DFT results

LAK on r2SCAN geometries predicts that a Zn atom (bonded to 4 O; 3.61 Å from the defect) at an O vacancy holding two H (charge 0; as two H on metals; the missing O was bonded to 2 Ga and 1 Zn; nearest metals Ga at 1.9 Å, Zn at 2.1 Å, Ga at 2.5 Å, Ga at 3.1 Å and Zn at 3.4 Å) in am-InGaZnO$_4$ (remark: such values missed their lab check; a learned potential made the glass) has a ⁶⁷Zn quadrupole coupling constant (C_Q) of 32.2 MHz.